compound, symmetry, system, functional, remark, result
trigonal Mg2CdZnS4, P3m1, ordered P3m1 structure with 40% unlike-atom pairs, HSE, -, relative energy vs. the P3m1 ordering with 20% heteroatomic pairs 0.005 meV atom⁻¹
tetragonal InAl4N2As3, I-4m2, -, GGA-PBEsol, -, mean density of states in a window of roughly ±0.2 eV centred on EF 0.130 states/eV per atom; GH 33.96 GPa; Hill-averaged Young's modulus 91.07 GPa; elastic stiffness c11 140.8 GPa; elastic stiffness c12 84.90 GPa; elastic stiffness c13 80.72 GPa
monoclinic La4RuAg2, C2/m, P = 6 GPa, OFR2, -, mean density of states in a window of roughly ±0.2 eV centred on EF 0.792 states/eV per atom
rhombohedral MgY2HfO6, R-3, -, GGA-PBEsol, -, low-frequency dielectric constant 18.1
monoclinic CaTa2Sb2O11, Cm, -, GGA-PBEsol, doubtful, hole effective mass (harmonic mean over directions) 3.407 mₑ
Ag2Al2SeS3, C2/m, -, PET-OMAD-S (machine-learned potential), -, volume 29.0 Å3/atom
thiourea (CH4N2S) phase VI, -, P = 6 GPa, r2SCAN+D3(BJ), -, maximum first-shell bond length around nitrogen 1.021 Å; dilatation ΔV/V -19.66 %
tetragonal Ga2CS, I-42d, at the lattice parameters of Al2CS, r²SCAN, doubtful, elastic stiffness c11 206.8 GPa; elastic stiffness c12 100.3 GPa; elastic stiffness c13 107.7 GPa; elastic stiffness c33 197.5 GPa; Poisson's ratio (Voigt–Reuss–Hill average) 0.271; longitudinal wave speed cL in a polycrystal 6.879 km/s
Fe2Pt5Zn, I4/mmm, spins ferromagnetic, r²SCAN, -, volume 14.4 Å3/atom
cubic RuH3, Pm-3m, -, rSCAN, -, volume 5.5 Å3/atom
monoclinic Ag2CaCl4, C2/m, -, GFN1-xTB (tight binding), doubtful: it relaxed to a cell whose proportions differ from the given one's by over 8%, bulk elastic modulus 26 GPa
monoclinic La4SnAsTe2, P2/m, -, MACE-MPA-0 (machine-learned potential), without LO-TO splitting, highest Γ-point phonon frequency 139 cm^-1
rhombohedral Sn3C6Si5, R3m, -, LDA, -, mean density of states in a window of roughly ±0.4 eV centred on EF 0.168 states/eV per atom
monoclinic HfWO5, C2/m, "under uniaxial strain of +1% in the [001] direction, other dimensions fixed", PET-OMAD-S (machine-learned potential), -, E_strained − E_unstrained 1.426 meV atom⁻¹; uniaxial tensile stress (negative in compression) 3.247 GPa
rhombohedral InSbS2, R3m, -, HSE, -, computed bandgap 0.74 eV
hexagonal Sc6ZnTe2, P-62m, -, r²SCAN, -, mean density of states in a window of roughly ±0.2 eV centred on EF 1.048 states/eV per atom